rev-vdW-DF2//r²SCAN+rVV10 predicts that the reaction O-H* + Hf(OiPr)4 → O-Hf(OiPr)3* + iPrOH (Hf(OiPr)4 = tetraisopropoxohafnium) at a full inhibitor layer of (dimethylamino)trimethylsilane (bound by SiMe3(NMe2) + H* → SiC3H9* + C2H7N; 2.8 per nm²) on amorphous SiO2 with 4.1 OH per nm² (1.45 nm² cell) (remark: not checked against measurements; one patch of a glass that a learned potential made; the slab has a lower form) has a ΔE‡ relative to the separated reactants of 0.77 eV, an activation barrier from the adsorbed state of 1.54 eV, a shift of the transition-state energy by the inhibitor, inhibited less uninhibited surface, each at its best site of 1.94 eV, an adsorbed-product state energy with respect to the isolated reactants of 0.69 eV and an energy of the separated products relative to the separated reactants of 0.64 eV. r²SCAN+rVV10 gives an isolated slab with 6 metal-atom layers built from bulk P42/nmc ZrO$_{2}$ in the (001) orientation (indices referred to a 3.6 × 3.6 × 5.2 Å cell, 1 × (2 N substituting for 3 O) per 26 Å² surface cell on each side) (remark: not checked against measurements; it may have no barrier to the lower form; only metastable) a mean Bader charge of the cations in cation layer 1, counted inward from the surface and averaged over the two faces of 2.36 e, a mean Bader charge of the cations in cation layer 2, counted inward from the surface and averaged over the two faces of 2.62 e and a mean Bader charge of the cations in cation layer 3, counted inward from the surface and averaged over the two faces of 2.68 e. HISS predicts that O interstitial in 1:2:1 (In:Ga:Zn) amorphous In-Ga-Zn oxide (at a site where it rests at charge 0 as a peroxide ion, with O bonded to In at 2.11 Å, Zn at 2.11 Å, and O bonded to Ga at 1.85 Å, In at 2.32 Å) (remark: a learned potential made the glass; not checked against measurements, and a related check on crystals missed; a single hole may be bound too weakly; one site in one model) has a charge-state transition level (0/−) under the CBM of 1.53 eV, a charge-state transition level (−/2−) under the CBM of 2.18 eV, an acceptor ionization energy (0/−) of 2.29 eV and a charge-state transition level (−/2−) referenced to the VBM of 1.65 eV. RPBE on rescaled rev-vdW-DF2 geometries predicts that Ru-doped Mo(110) (one substitutional Ru in the topmost layer) (remark: the same calculation in rev-vdW-DF2 missed its lab check on pure metals) has a substitution energy of Ru for Mo relative to bulk Ru and bulk Mo of -0.04 eV and an energy change on moving the impurity to this site from an equivalent site 4.4 Å below the surface of -0.63 eV. transition-state theory on optB88-vdW//r²SCAN+rVV10 gives the reaction Ru(dmpd)2 → C14H21Ru* + H* (by C-H scission; Ru(dmpd)2 = bis(2,4-dimethylpentadienyl)ruthenium) on clean Ru(0001) surface (A = 1.01 nm², P = 10 Pa) (remark: r2SCAN+rVV10 missed its lab check on sticking probabilities; crowded by its periodic images) a log10 of the back-reaction rate constant in s⁻¹ at 250 °C of 5.5 and a log10 of the reactive sticking coefficient at 250 °C of 0.0. optB88-vdW//rev-vdW-DF2 predicts that Al(Me-amd)(CH3) adsorbed on Rh(111) (Me-amd: N,N'-dimethylacetamidinate) (remark: the same calculation in rev-vdW-DF2 missed its lab check) has a formation energy referenced to solid Al and gas-phase CH$_{4}$, NH$_{3}$ and H$_{2}$ of 1.06 eV. r²SCAN + T-matrix and Boltzmann transport predicts that a $\mathrm{As_{In}}$ center in ZnInGaO$_{4}$ (R3m) (ordered structure, charge state +2, phonon-carrier scattering neglected, directionally averaged) (remark: this method missed its lab check on dopants that give free carriers; the defect's scattering is probably a little low; the real, disordered material conducts heat much less well) has a 300 K lattice thermal conductivity at a defect density of 1E17 cm-3 of 24.8 W/mK, a κ$_{lat}$(300 K) at a defect concentration of 1×10¹⁸ cm⁻³ of 24.7 W/mK, a lattice heat conductivity for 1 × 10¹⁹ defects per cubic centimeter at 300 K of 24.3 W/mK, a lattice contribution to the thermal conductivity at 300 K with 1 × 10²⁰ defects per cm³ of 21.4 W/mK and a phonon heat conductivity for 1 × 10²¹ defects per cubic centimeter at 300 K of 13.5 W/mK. scalar-relativistic MP2 gives an isolated neutral Ti–Ni atom pair (lowest-energy electronic solution found, head-on encounter, energy as E$_{CM}$) (remark: not checked against measurements) a closest-approach distance at 100 eV of 0.901 angstrom, a closest-approach distance at 300 eV of 0.699 angstrom, a closest-approach distance at 1000 eV of 0.512 angstrom and a closest-approach distance at 3000 eV of 0.3494 angstrom. scalar-relativistic MP2 predicts that an isolated neutral Cl–La atom pair (lowest electronic state found, relative to the separated-atom limit) (remark: not checked against measurements) has an E$_{int}$ at R = 0.4 Å of 3047.8 eV, an E$_{int}$ at R = 0.45 Å of 2216.4 eV, an E$_{int}$ at R = 0.5 Å of 1656.6 eV, an E$_{int}$ at R = 0.6 Å of 950.6 eV, an E$_{int}$ at R = 0.7 Å of 573.7 eV and an E$_{int}$ at R = 0.8 Å of 372.1 eV. r²SCAN+rVV10 gives a free-standing (100) film of 6 cation layers cut from antipolar orthorhombic (Pbca) HfO2 (indexed on a 10.0 × 5.2 × 5.0 Å cell, with 2 NH3 taken up on each face per 26 Å² cell) (remark: not checked against measurements) an in-plane surface stress τ in the direction of the 5.04 Å cell vector (positive in tension) of -0.68 N/m, a surface stress perpendicular to the 5.04 Å cell edge (tensile positive) of -1.63 N/m and a shear surface stress abs(f$_{12}$) (axis 1 along the 5.04 Å lattice vector) of 0.00 N/m. rev-vdW-DF2//r²SCAN+rVV10 gives the reaction [C4H9S]* + TaCl5 → Cl* + [C4H9S]TaCl4 at a full inhibitor layer of butanethiol (bound by BuSH → C4H9S* + ½ H2; 6.1 per nm²), less one molecule per cell, on clean Cu(111) surface (surface cell area 1.48 nm²) (remark: not checked against measurements) an energy of the separated products relative to the separated reactants of 0.16 eV. HSE06 hybrid DFT predicts that w-BeO (stress-free, single domain) (remark: not checked against measurements) has a stiffness matrix element C11 of 464 GPa, a stiffness matrix element C12 of 128 GPa, a stiffness matrix element C13 of 91 GPa, a stiffness matrix element C33 of 502 GPa and a stiffness matrix element C44 of 150 GPa.